Computed values

formula  system  theory  remark  barrier height from the adsorbed reactant to the transition state [eV]
the reaction SiCl4* → SiCl3* + Cl* on Si-terminated CoSi2(111) precovered with 9.0 Cl per nm²  1.12 nm² cell  r2SCAN+rVV10//rev-vdW-DF2  the same calculation in rev-vdW-DF2 missed its lab check on clean surfaces' barriers; the surface itself rearranges; the barrier may be too high, as the path starts above the reactants' lowest state; the saddle has no imaginary mode on a rigid slab; the layer rearranges into a higher form than its reference, and a lower one may exist; may include a further rebuilding of the surface; the saddle is mainly another motion than the bond's breaking  4.04
the reaction Ru(dmbd)(CO)3* → Ru(CH3C(CH2)C(CH2)CH2)(CO)3* + H* on Al-terminated RuAl(100) precovered with 1.2 dmbd per nm²  1.61 nm² cell, dmbd: 2,3-dimethylbutadiene  r2SCAN+rVV10//rev-vdW-DF2  the same calculation in rev-vdW-DF2 missed its lab check on clean surfaces' barriers; the barrier may be far too high, as the path may not begin at the reactant's lowest pose  1.70
the reaction Rh(EtCp)(cod)* → Rh(cod)* + (EtCp)* on Rh(211) precovered with 11.2 H per nm²  1.78 nm² cell, cod: 1,5-cyclooctadiene  RPBE//rev-vdW-DF2  an adsorbate's ring lies on the surface, and has nearly left its metal; the reactant is unbound in this method, so this means little  0.06
dissociation of adsorbed Al(CH3)3 into adsorbed Al(CH3)2 and CH3 on I-precovered, Al-terminated θ-CuAl2(001) (6.8 I/nm²)  in-plane cell area 1.46 nm²  RPBE//rev-vdW-DF2  the surface itself rearranges; the layer rearranges into a higher form than its reference, and a lower one may exist; only an estimate, as no saddle converged; the reactant is unbound in this method, so this means little  1.25
bond scission of adsorbed CH3NC(CH2)N that gives CH2CN* and CH3N* on the Al-terminated (100) surface of NiAl  -  r2SCAN+rVV10//rev-vdW-DF2  the same calculation in rev-vdW-DF2 missed its lab check  1.26
reaction SiI2OC(CH3)(CHC(CH3)(O))* → SiIOC(CH3)(CHC(CH3)(O))* + I* on Sc/Si-terminated ScSi(010) (axes c < a < b)  -  r2SCAN+rVV10//rev-vdW-DF2  the same calculation in rev-vdW-DF2 missed its lab check; further bonds break past the saddle  0.18
conversion of Ru(acac)2(CO)2* to co-adsorbed Ru(CH3C(O)CHC(CH2)O)(acac)(CO)2* and H* on Ru(10-15) covered beforehand with 5.9 NH per nm²  1.69 nm² cell, acac: acetylacetonate  RPBE//rev-vdW-DF2  the search may have missed a lower arrangement of the layer; the reactant is unbound in this method, so this means little  1.09
dissociation of adsorbed COH into adsorbed CO and H on Si/Ti-terminated C54 TiSi2(131) (a < b < c setting)  -  RPBE//rev-vdW-DF2  -  0.69
CH3CH2CH2C(ads) → CH3CH2CHC(ads) + H(ads) on the Ir(100) surface  -  RPBE//rev-vdW-DF2  -  0.69
the reaction MoH2Cp2* → MoH2(cyclo[CCHCHCHCH])(Cp)* + H* on Si-terminated tetragonal MoSi2(112) precovered with 6.1 Cl per nm²  1.65 nm² cell  RPBE//rev-vdW-DF2  the surface itself rearranges; includes a transfer of charge that depends on the cell, and is probably overstated; the layer rearranges into a higher form than its reference, and a lower one may exist; the search may have missed a lower arrangement of the layer; may include a further rebuilding of the surface  4.05
SiH2I2* → SiH2I* + I* elementary reaction on Si-terminated IrSi ((011) facet, axes b < a < c) with an Cl precoverage of 8.9 per nm²  in-plane cell area 1.57 nm²  r2SCAN+rVV10//rev-vdW-DF2  the same calculation in rev-vdW-DF2 missed its lab check on clean surfaces' barriers; it may split as it lands; DFT didn't follow the whole path  0.57
SiBr(CH3)2(ads) → Si(CH3)2(ads) + Br(ads) on the W(110) surface  -  RPBE//rev-vdW-DF2  -  0.10